| Crystal | Space group | expt. | Functional | Average electron effective mass [m₀] |
|---|---|---|---|---|
| Cu5MnF12 | C2/m | - | r2SCAN+U | 3.10 |
| RhTl3Na2F9 | #164 | - | r²SCAN | 16.00 |
| Pb3Cs4Cl10 | #139 | - | r2SCAN+rVV10 | 0.40 |
| SnY3K3S8 | #166 | - | r2SCAN+rVV10 | 0.38 |
| PuHIBr | R3m | - | r2SCAN+rVV10 | 15.00 |
| RhSbSe4 | #12 | - | r2SCAN+rVV10 | 1.80 |
| C5H5Br3GaN | #14 | - | r2SCAN+rVV10 | 15.00 |
| SnSe (tin selenide) | #107 | - | r2SCAN+rVV10 | 0.11 |
| C18H20N4 | #2 | - | r2SCAN+rVV10 | 2.70 |
| KSi2O4(OH) (potassium hydrogen disilicate) | #12 | - | r²SCAN | 0.54 |
| NpLiRbO3 | #63 | - | r²SCAN | 4.00 |
| Cs2B12Br12 | #148 | - | r2SCAN+rVV10 | 0.62 |
| InGd2SbO7 | #74 | - | r²SCAN | 0.39 |
| CsCeS2 | R-3m | - | r2SCAN+rVV10 | 0.73 |
| MgSn3Br2Cl6 | C2/m | - | r2SCAN+rVV10 | 0.76 |
| Ca2SrAs2 | #164 | - | r2SCAN+rVV10 | 0.78 |
| WYbN3 | #15 | - | r²SCAN | 20.00 |
| HfPm2Rb2Se6 | #12 | - | r2SCAN+rVV10 | 0.67 |
| KCa2AcTe4 | P2/m | - | r2SCAN+rVV10 | 0.43 |
| MgAc2PbO6 | #14 | - | r²SCAN | 0.55 |
| Ag2S (silver sulfide) | #129 | Ag2S (P21/c): electron mass = 0.2 m_e (300 K) | r²SCAN | 0.21 |
| K3CrRh2Se6 | C2/m | - | r²SCAN | 0.58 |
| Bi3CmO6 | R3 | - | r²SCAN | 1.00 |
| Tl3Sc3USe8 | R-3m | - | r2SCAN+rVV10 | 6.90 |